Relaxed structures from a DFT study of the etch step (*O)2SiF2 + HCl(g) + NH3(g) → (*O)SiClF2 + *OH + NH3(g) (HCl breaking the Si-O back bond, with NH3 as the proton's relay; once the site has reacted with 1 HF) on amorphous SiO2 with 4.1 OH per nm²

They can include metastable forms, forms that only their symmetry keeps from distorting, and reference structures, such as a clean host or a free molecule. Many lattices were held, and may come from another functional. Learned potentials proposed many of the starting structures, and made any amorphous part.

A slab (1 Cl, 2 F, 16 H, 1 N, 59 O and 29 Si atoms), relaxed in r2SCAN+rVV10 with the first 34 atoms held:
108
Lattice="12.0481 0 0 -0.1842 12.0409 0 0 0 25" pbc="T T F"
H 6.495 8.504 6
H 1.397 2.37 6.221
H 5.891 4.253 6.189
H 11.44 11.547 6.235
O 0.269 11.591 6.618
O 0.771 2.226 6.933
O 8.161 3.645 7.092
H 10.633 4.226 7.212
Si 6.606 3.958 7.436
Si 6.571 8.685 7.449
Si 0.771 0.764 7.654
O 7.192 10.182 7.744
H 2.94 4.14 7.884
Si 9.444 3.98 8.027
O 5.941 2.668 8.148
O 7.549 7.546 8.092
O 5.076 8.57 8.086
O 2.237 0.405 8.21
O 6.488 5.182 8.481
O 9.145 0.083 8.704
O 11.695 0.874 8.784
O 9.067 5.368 8.81
O 3.884 10.753 8.875
O 9.703 2.679 8.951
Si 7.654 6.183 8.968
Si 7.948 10.878 9.001
Si 3.326 0.06 9.347
Si 10.2 1.178 9.301
Si 4.285 9.267 9.312
O 8.806 9.659 9.647
O 2.968 8.441 9.835
O 6.863 11.426 10.101
O 5.329 9.28 10.562
O 2.308 11.819 10.685
Si 2.934 4.257 9.351
O 2.932 5.854 9.512
Si 5.342 2.522 9.644
O 4.48 1.15 9.665
O 4.315 3.709 10.002
O 1.716 3.515 10.157
O 7.339 6.476 10.52
Si 2.844 7.024 10.595
O 6.58 2.658 10.676
O 10.26 1.044 10.907
Si 9.275 9.523 11.195
O 1.431 6.831 11.359
O 10.82 9.897 11.393
O 4.158 7.032 11.566
Si 1.295 3.239 11.718
Si 7.158 11.548 11.707
O 11.736 3.05 11.798
O 9 8.047 11.763
O 9.046 3.144 11.913
Si 4.985 8.397 11.911
Si 7.521 2.561 11.993
Si 7.685 7.121 11.95
Si 10.38 2.195 12.055
O 8.374 10.551 12.071
Si 2.049 0.262 12.151
O 7.752 0.976 12.177
O 2.068 1.888 12.25
O 0.374 11.756 12.342
O 6.429 8.003 12.503
O 1.756 4.544 12.578
Si 11.622 10.401 12.704
Si 1.235 6.073 12.791
O 5.977 11.172 12.764
O 4.021 9.252 12.886
O 8.009 6.013 13.056
O 0.573 9.204 13.109
O 6.714 3.2 13.245
O 2.841 11.64 13.289
O 11.77 6.078 13.373
O 10.413 1.488 13.497
O 2.061 7.05 13.816
H 7.265 3.648 13.927
O 10.603 10.86 13.881
H 4.952 2.712 14.029
Si 3.431 10.272 13.989
H 3.989 1.332 14.067
Si 1.278 8.395 14.34
H 8.018 9.828 14.375
Si 6.146 11.025 14.387
Si 10.751 0.311 14.566
N 4.282 2.163 14.588
Si 8.304 6.129 14.654
O 7.153 9.819 14.811
H 3.387 2.685 14.866
Si 11.297 6.491 14.905
O 9.727 6.872 14.873
O 2.359 9.47 14.907
O 4.654 10.757 14.942
O 6.859 0.369 15.062
O 8.276 4.55 15.057
O 0.092 0.528 15.319
O 0.103 7.847 15.309
H 0.51 1.415 15.439
H 4.761 1.848 15.43
H 7.069 7.87 15.378
Cl 1.604 3.154 15.537
O 7.145 6.908 15.454
O 9.484 0.247 15.586
H 8.529 4.239 15.931
H 0.169 4.66 15.887
O 11.468 5.291 15.95
Si 8.051 0.653 16.123
F 7.977 2.195 16.454
F 7.558 11.932 17.458

A slab (1 Cl, 2 F, 16 H, 1 N, 59 O and 29 Si atoms), relaxed in r2SCAN+rVV10 with the first 34 atoms held:
108
Lattice="12.0481 0 0 -0.1842 12.0409 0 0 0 25" pbc="T T F"
H 6.495 8.504 6
H 1.397 2.37 6.221
H 5.891 4.253 6.189
H 11.44 11.547 6.235
O 0.269 11.591 6.618
O 0.771 2.226 6.933
O 8.161 3.645 7.092
H 10.633 4.226 7.212
Si 6.606 3.958 7.436
Si 6.571 8.685 7.449
Si 0.771 0.764 7.654
O 7.192 10.182 7.744
H 2.94 4.14 7.884
Si 9.444 3.98 8.027
O 5.941 2.668 8.148
O 7.549 7.546 8.092
O 5.076 8.57 8.086
O 2.237 0.405 8.21
O 6.488 5.182 8.481
O 9.145 0.083 8.704
O 11.695 0.874 8.784
O 9.067 5.368 8.81
O 3.884 10.753 8.875
O 9.703 2.679 8.951
Si 7.654 6.183 8.968
Si 7.948 10.878 9.001
Si 3.326 0.06 9.347
Si 10.2 1.178 9.301
Si 4.285 9.267 9.312
O 8.806 9.659 9.647
O 2.968 8.441 9.835
O 6.863 11.426 10.101
O 5.329 9.28 10.562
O 2.308 11.819 10.685
Si 2.935 4.258 9.35
O 2.932 5.854 9.511
Si 5.344 2.523 9.646
O 4.48 1.151 9.667
O 4.314 3.709 10.004
O 1.719 3.513 10.16
O 7.338 6.476 10.519
Si 2.845 7.024 10.596
O 6.575 2.668 10.683
O 10.262 1.04 10.906
Si 9.276 9.526 11.196
O 1.435 6.819 11.363
O 10.822 9.895 11.4
O 4.16 7.033 11.565
Si 1.299 3.237 11.719
Si 7.16 11.552 11.707
O 11.746 3.036 11.801
O 9 8.05 11.76
O 9.056 3.146 11.897
Si 7.686 7.123 11.948
Si 4.986 8.4 11.913
Si 7.529 2.57 11.992
Si 10.382 2.19 12.053
O 8.381 10.562 12.068
Si 2.047 0.247 12.154
O 7.748 0.984 12.174
O 2.087 1.886 12.255
O 0.361 11.77 12.333
O 6.431 8.005 12.502
O 1.765 4.534 12.589
Si 11.622 10.408 12.71
Si 1.241 6.069 12.8
O 5.979 11.17 12.759
O 4.027 9.247 12.894
O 8.009 6.017 13.054
O 0.582 9.218 13.115
O 6.754 3.23 13.252
O 2.821 11.616 13.285
O 11.778 6.069 13.383
O 10.402 1.491 13.498
H 3.697 2.13 13.506
O 2.067 7.052 13.815
H 7.327 3.668 13.925
O 10.607 10.868 13.891
Si 3.434 10.272 13.995
H 5.007 2.98 14.108
Si 1.286 8.399 14.343
N 4.176 2.425 14.36
H 8.033 9.852 14.419
Si 6.146 11.036 14.384
Si 10.744 0.32 14.574
Si 8.311 6.149 14.65
O 7.151 9.829 14.816
H 4.479 1.596 14.871
H 3.418 2.92 14.923
Si 11.293 6.502 14.908
O 9.729 6.908 14.85
O 2.371 9.462 14.918
O 4.656 10.765 14.941
O 6.859 0.386 15.042
O 8.304 4.572 15.057
O 0.087 0.548 15.32
O 0.11 7.85 15.31
H 7.065 7.882 15.374
H 0.493 1.437 15.466
O 7.149 6.92 15.451
O 9.475 0.255 15.589
Cl 1.572 3.202 15.625
H 8.57 4.26 15.926
H 0.132 4.676 15.927
O 11.429 5.31 15.965
Si 8.039 0.677 16.115
F 7.98 2.221 16.434
F 7.538 11.963 17.453

A slab (1 Cl, 2 F, 16 H, 1 N, 59 O and 29 Si atoms), relaxed in r2SCAN+rVV10 with the first 34 atoms held:
108
Lattice="12.0481 0 0 -0.1842 12.0409 0 0 0 25" pbc="T T F"
H 6.495 8.504 6
H 1.397 2.37 6.221
H 5.891 4.253 6.189
H 11.44 11.547 6.235
O 0.269 11.591 6.618
O 0.771 2.226 6.933
O 8.161 3.645 7.092
H 10.633 4.226 7.212
Si 6.606 3.958 7.436
Si 6.571 8.685 7.449
Si 0.771 0.764 7.654
O 7.192 10.182 7.744
H 2.94 4.14 7.884
Si 9.444 3.98 8.027
O 5.941 2.668 8.148
O 7.549 7.546 8.092
O 5.076 8.57 8.086
O 2.237 0.405 8.21
O 6.488 5.182 8.481
O 9.145 0.083 8.704
O 11.695 0.874 8.784
O 9.067 5.368 8.81
O 3.884 10.753 8.875
O 9.703 2.679 8.951
Si 7.654 6.183 8.968
Si 7.948 10.878 9.001
Si 3.326 0.06 9.347
Si 10.2 1.178 9.301
Si 4.285 9.267 9.312
O 8.806 9.659 9.647
O 2.968 8.441 9.835
O 6.863 11.426 10.101
O 5.329 9.28 10.562
O 2.308 11.819 10.685
Si 2.917 4.251 9.346
O 2.902 5.848 9.522
Si 5.332 2.528 9.641
O 4.48 1.153 9.656
O 4.298 3.712 10.003
O 1.693 3.501 10.132
O 7.343 6.475 10.52
Si 2.817 7.029 10.589
O 6.568 2.692 10.667
O 10.251 1.044 10.907
Si 9.281 9.544 11.198
O 1.389 6.871 11.337
O 10.83 9.891 11.411
O 4.127 7.019 11.578
Si 1.277 3.229 11.696
Si 7.154 11.552 11.711
O 11.717 3.062 11.793
O 8.982 8.074 11.775
O 9.031 3.145 11.901
Si 7.686 7.124 11.948
Si 4.97 8.397 11.908
Si 10.365 2.2 12.048
Si 7.499 2.577 11.985
O 8.41 10.6 12.061
Si 2.064 0.264 12.163
O 7.699 0.993 12.179
O 2.053 1.895 12.232
O 0.375 11.77 12.326
O 1.732 4.573 12.519
O 6.401 7.959 12.505
Si 1.173 6.089 12.749
Si 11.637 10.417 12.712
O 5.997 11.109 12.762
O 4.007 9.225 12.893
O 8.032 6.013 13.046
O 0.58 9.21 13.119
O 6.714 3.271 13.223
O 11.716 6.103 13.34
O 2.816 11.59 13.284
O 10.388 1.502 13.495
H 4.027 5.296 13.573
H 5.012 3.971 13.842
O 2.037 7.018 13.796
H 7.305 3.623 13.93
O 10.645 10.888 13.91
Si 3.436 10.268 14
N 4.32 4.608 14.269
Si 1.281 8.387 14.339
Si 6.166 10.977 14.389
H 8.049 9.789 14.513
Si 10.791 0.352 14.571
H 3.453 4.093 14.639
Si 8.303 6.11 14.648
O 7.131 9.722 14.81
Si 11.284 6.484 14.898
O 9.709 6.867 14.914
O 2.379 9.429 14.919
O 4.678 10.707 14.944
O 6.971 0.289 15.025
O 8.278 4.532 15.049
H 4.77 5.106 15.038
O 0.157 0.624 15.262
H 0.585 1.502 15.346
O 0.105 7.827 15.304
H 7 7.816 15.324
O 7.087 6.852 15.412
Cl 1.792 3.341 15.451
O 9.571 0.282 15.643
H 0.219 4.664 15.83
H 8.574 4.196 15.899
O 11.477 5.252 15.898
Si 8.098 0.639 16.123
F 7.981 2.185 16.426
F 7.61 11.927 17.464

A slab (2 F, 12 H, 59 O and 29 Si atoms), relaxed in r2SCAN+rVV10 with the first 34 atoms held:
102
Lattice="12.0481 0 0 -0.1842 12.0409 0 0 0 25" pbc="T T F"
H 6.495 8.504 6
H 1.397 2.37 6.221
H 5.891 4.253 6.189
H 11.44 11.547 6.235
O 0.269 11.591 6.618
O 0.771 2.226 6.933
O 8.161 3.645 7.092
H 10.633 4.226 7.212
Si 6.606 3.958 7.436
Si 6.571 8.685 7.449
Si 0.771 0.764 7.654
O 7.192 10.182 7.744
H 2.94 4.14 7.884
Si 9.444 3.98 8.027
O 5.941 2.668 8.148
O 7.549 7.546 8.092
O 5.076 8.57 8.086
O 2.237 0.405 8.21
O 6.488 5.182 8.481
O 9.145 0.083 8.704
O 11.695 0.874 8.784
O 9.067 5.368 8.81
O 3.884 10.753 8.875
O 9.703 2.679 8.951
Si 7.654 6.183 8.968
Si 7.948 10.878 9.001
Si 3.326 0.06 9.347
Si 10.2 1.178 9.301
Si 4.285 9.267 9.312
O 8.806 9.659 9.647
O 2.968 8.441 9.835
O 6.863 11.426 10.101
O 5.329 9.28 10.562
O 2.308 11.819 10.685
Si 2.951 4.266 9.351
O 2.961 5.865 9.495
Si 5.348 2.516 9.645
O 4.478 1.15 9.657
O 4.323 3.707 10.001
O 1.723 3.567 10.183
O 7.358 6.472 10.526
O 6.604 2.637 10.643
Si 2.862 7.021 10.589
O 10.263 1.036 10.906
Si 9.273 9.534 11.196
O 1.448 6.799 11.353
O 10.817 9.916 11.398
O 4.167 7.031 11.567
Si 1.288 3.242 11.725
Si 7.156 11.564 11.707
O 11.726 3.056 11.788
O 9.011 8.057 11.771
O 9.044 3.152 11.889
Si 4.994 8.398 11.913
Si 10.367 2.205 12.034
Si 7.51 2.572 11.987
Si 7.7 7.12 11.955
O 8.375 10.561 12.074
Si 2.067 0.27 12.158
O 7.765 0.985 12.178
O 2.047 1.896 12.257
O 0.374 11.784 12.34
O 6.439 7.996 12.502
O 1.69 4.524 12.663
Si 11.634 10.427 12.692
Si 1.214 6.077 12.79
O 5.973 11.172 12.751
O 4.028 9.232 12.9
O 8.047 6.032 13.075
O 0.578 9.222 13.096
O 6.69 3.246 13.182
O 2.816 11.598 13.278
O 11.735 6.135 13.355
O 10.404 1.508 13.49
O 2.033 7.047 13.829
H 7.194 3.657 13.91
O 10.636 10.882 13.9
Si 3.446 10.279 13.99
Si 1.286 8.424 14.326
H 7.973 9.805 14.258
Si 6.14 11.039 14.374
Si 10.72 0.333 14.553
Si 8.282 6.122 14.68
O 7.153 9.816 14.772
Si 11.32 6.539 14.896
O 2.372 9.469 14.915
O 4.666 10.737 14.95
O 6.892 0.361 15.043
O 9.739 6.79 14.954
O 8.218 4.552 15.101
O 0.081 0.598 15.307
O 0.101 7.9 15.311
H 7.069 7.91 15.336
O 7.154 6.953 15.467
O 9.5 0.296 15.616
H 0.235 1.456 15.709
O 11.699 5.337 15.924
H 8.193 4.257 16.014
Si 8.036 0.656 16.131
F 7.958 2.187 16.513
H 0.436 5.456 16.463
F 7.572 11.903 17.457
